First-principles data

1. amorphous SiO2 with a surface OH density of 4.1 nm⁻², surface O atom (bonded to Si, and to Xe of the adsorbate; accepting an H bond from O; 0.7 Å below the adsorbate-free surface's top heavy atom) beside reacted XeF2 (split into FXe (on O) and F (on Si)), adsorbate coverage of 0.69 per nm²: r2SCAN ΔSCF on r2SCAN+rVV10 geometries (remark: its lab check passed, but had no case like this; one small patch, and a learned potential made the glass; the surface is metastable, as it has a lower form; other products may be lower) core-level O 1s binding energy (from the vacuum level of the adsorbate-free surface, calibrated to one measured line) 537.31 eV, core-level O 1s binding-energy shift (relative to the substrate's own line) -0.89 eV, initial-state part of the O 1s shift (relative to the substrate's own line) 0.03 eV, final-state (screening) part of the O 1s shift (relative to the substrate's own line) -0.92 eV